Al(hfac)(CH3) adsorbed on Ru(0001), hfac: hexafluoroacetylacetonate | optB88-vdW//rev-vdW-DF2 (remark: the same calculation in rev-vdW-DF2 missed its lab check) | formation energy (reference states: Al(s), CH4(g), H2O(g), HF(g), H2(g)) 5.12 eV
InGaZnO4 with an amorphous structure, O atom (neighbours In at 2.06 Å (which has 4 O), Zn at 2.16 Å (5 O), In at 2.21 Å (6 O), In at 2.24 Å (6 O)), defect-free, quenched sample 8 | r2SCAN (remark: not checked against measurements; a learned potential made the glass) | initial-state O 1s core-level shift (CLS) from the mean O binding energy in the defect-free film -0.17 eV
oxygen vacancy (V_O) in amorphous indium gallium zinc oxide with In:Ga:Zn = 10:1:1, 177-atom sample no. 2 | HSE06 (relaxed in HSE06) + transition-state theory with r2SCAN prefactors (remark: a learned potential made the glass; not checked against measurements) | Arrhenius E_a of defect diffusivity D, charge +2, 100–400 °C 1.37 eV | Arrhenius pre-exponential of the diffusivity as log10(D_0 in cm²/s), q = +2, T = 100–400 °C -1.7
OSiO adsorbed on Co/Si-terminated CoSi(100) | rev-vdW-DF2 | Bader charge on the adsorbate (net) -1.37 e | work function shift on adsorption at 1 adsorbate per 1.17 nm² 0.25 eV | top harmonic vibrational frequency of the adsorbed species 782 cm-1
InAs (F-43m) with Zn on 3.12% of the In sites (5.6×10²⁰ cm⁻³), periodic array of neutral dopants, at the undoped r2SCAN+rVV10 lattice, no spin-orbit coupling | HSE06 on r2SCAN geometries (remark: not checked against measurements) | Fermi level position below the VBM in a rigid-band model of the undoped host with the same number of holes 0.190 eV | Fermi-level density of states N(E_F) for the same number of holes in rigid host bands 4.5e+21 per eV per cm³
(Ca, Hf)-codoped w-AlN with Ca on 16.7% and Hf on 16.7% of cation sites, (0001) film at -1% biaxial strain, one quasi-random Al32Ca8Hf8N48 cell | PBEsol (remark: not checked against measurements) | piezoelectrically stiffened longitudinal sound velocity along the c axis 7.25 km/s
Tc + Ag system (two neutral atoms in free space), lowest electronic state found, positive if the Ag end is positive | scalar-relativistic r2SCAN | dipole moment with the atoms 0.8 Å apart -3.23 D | dipole moment with the atoms 0.9 Å apart -3.59 D | dipole moment with the atoms 1 Å apart -3.93 D | dipole moment with the atoms 1.1 Å apart -4.17 D | dipole moment with the atoms 1.2 Å apart -4.14 D | dipole moment with the atoms 1.3 Å apart -3.85 D
the gas-phase dissociative ionization e⁻ + BCl3(OH2) → BCl3 + H2O⁺ + 2 e⁻ | B2GP-PLYP-D3(BJ)//ωB97X-D3(BJ) (remark: not checked against measurements) | 0 K thermochemical limit for the reaction 12.65 eV